Ca1 Fe1 O14 P4 V1 in P1, No. 1 by r2SCAN+U => K0 59 GPa
ZrTiIn2 in P4/mmm by DFT (r2SCAN) => K0 96 GPa
La1 Sn1 Te3 in C2/m, No. 12 by r2SCAN+rVV10 => K0 34 GPa
Ge1 Mg1 Rh1 in I4/mmm, No. 139 by DFT (r2SCAN) => K0 104 GPa
Se1 Te1 W1 in C2/m, No. 12 by r2SCAN+rVV10 => K0 45 GPa
Ca2InGe in P21/m by DFT (r2SCAN) => K0 43 GPa
C1 V3 Zn1 in Cmcm, No. 63 by DFT (r2SCAN) => K0 180 GPa
La2CoIr in Amm2 by DFT (r2SCAN) => K0 58 GPa
Y1 Zn2 in Imma, No. 74 by DFT (r2SCAN) => K0 72 GPa
Ba1 S3 Zr1 in Pm-3m, No. 221 by r2SCAN+rVV10 => K0 80 GPa
Ba2Fe2Ge2N in C2/m by DFT (r2SCAN) => K0 49 GPa
Ag1 Sc5 Zn4 in P4/mmm, No. 123 by DFT (r2SCAN) => K0 84 GPa
Cu5 Mg1 Zn2 in P4/mmm, No. 123 by DFT (r2SCAN) => K0 119 GPa
Ga4 Rh2 Ru1 in I4/mmm, No. 139 by DFT (r2SCAN) => K0 180 GPa
Al1 Fe1 S7 Sm3 in P6_3, No. 173 by DFT (r2SCAN) => K0 66 GPa
Bi4 Ca1 Rh6 in P-6m2, No. 187 by DFT (r2SCAN) => K0 134 GPa